DFT results

## diamond (Fd-3m) with B on 0.781% of the C sites (1.4×10²¹ cm⁻³), periodic array of neutral dopants, at the undoped r2SCAN lattice, no spin-orbit coupling
HSE06 on r²SCAN geometries results
remark: not checked against measurements
Fermi level penetration into the valence band (rigid bands of the pure host, same hole density): 0.341 eV
Fermi-level DOS of the undoped crystal in the rigid-band approximation (RBA) at the same hole density p: 6.2e+21 per eV per cm³

## AlP:C (F-43m, N_C = 3.8×10²⁰ cm⁻³, 1.56% of P sites), regularly spaced neutral dopants, constrained to the pristine r2SCAN cell, no SO coupling
LAK on r²SCAN geometries results
remark: not checked against measurements
Fermi energy below the valence band edge for jellium doping of the pure host to the same hole density: 0.080 eV

## CdTe (F-43m) with Na on 1.56% of the Cd sites (2.3×10²⁰ cm⁻³), periodic array of neutral dopants, at the undoped r2SCAN+rVV10 lattice, no spin-orbit coupling
TASK on r²SCAN geometries results
remark: not checked against measurements
Fermi energy below the valence band edge for jellium doping of the pure host to the same hole density: 0.081 eV

## BAs (F-43m) with Cd on 3.12% of the B sites (1.1×10²¹ cm⁻³), periodic array of neutral dopants, at the undoped r2SCAN lattice, no spin-orbit coupling
DFT (r2SCAN) results
remark: not checked against measurements
EV − EF: 0.318 eV
distance of the Fermi level below the bottom of the conduction band: 1.384 eV

## InSb:Si (F-43m, N_Si = 4.5×10²⁰ cm⁻³, 3.12% of Sb sites), periodically repeated neutral impurity, at the pure host's r2SCAN+rVV10 lattice constants, SOC not included
DFT (r2SCAN) results
remark: not checked against measurements
Fermi level penetration into the valence band (rigid bands of the pure host, same hole density): 0.200 eV
Fermi-level DOS of the undoped crystal in the rigid-band approximation (RBA) at the same hole density p: 3.6e+21 per eV per cm³